{"compound": "CsLaCdTe3", "space_group": "R3m", "method": "r2SCAN meta-GGA", "formation energy from the elements [eV per atom]": -1.34}
{"compound": "LaAcF6", "space_group": "P21/m", "method": "DFT (PBEsol)", "formation energy from the elements [eV per atom]": -4.18}
{"compound": "Ba2CoPtO6", "space_group": "P-3m1", "method": "r2SCAN meta-GGA", "remark": "the magnetic order is undecided", "maximum magnetic moment on an individual atom [μ_B]": 0.62, "μ_0M_s [T]": 0.08, "magnitude of the spin polarization at the Fermi level [%]": 100, "energetic preference for ferromagnetism over the lowest-lying alternative ordering [meV per magnetic atom]": 3}
{"compound": "Ca3Fe2O5Cl2", "space_group": "Imm2", "method": "r²SCAN+U", "atomic volume [Å³/atom]": 14.5}
{"compound": "MgV2N4", "space_group": "P-3m1", "method": "r²SCAN+rVV10", "mass density [g/cc]": 3.93, "energy of cohesion [eV per atom]": 5.35}
{"compound": "Th(CN2)2", "space_group": "P4/mcc", "method": "HSE06 hybrid DFT", "theoretical band-gap energy [eV]": 1.94}
{"compound": "Ba2CuHgO4", "space_group": "P4/mmm", "method": "r2SCAN meta-GGA", "mass density [g/cc]": 6.88, "formation energy with respect to competing phases [meV atom⁻¹]": -6, "energy of cohesion [eV per atom]": 4.30}
{"compound": "Co2IrPd2", "space_group": "P-6m2", "method": "r2SCAN meta-GGA", "remark": "the magnetic order is undecided", "total magnetic moment per atom [Bohr magnetons per atom]": 1.08}
{"compound": "MnPtAu2", "space_group": "I4/mmm", "method": "DFT (PBE)", "maximum magnetic moment on an individual atom [μ_B]": 4.01, "μ_0M_s [T]": 0.78, "magnitude of the spin polarization at the Fermi level [%]": 0.0, "energetic preference for ferromagnetism over the lowest-lying alternative ordering [meV per magnetic atom]": 46}
{"compound": "SrPt4Ge4", "space_group": "P42/nmc", "method": "r2SCAN meta-GGA", "formation energy from the elements [eV per atom]": -0.59}
{"compound": "Cr2SbPSe6", "space_group": "Pmn21", "method": "DFT (PBE)", "atomic volume [Å³/atom]": 24.1}
{"compound": "Na3VNF5", "space_group": "P-1", "method": "r²SCAN+U", "mass density [g/cc]": 2.84}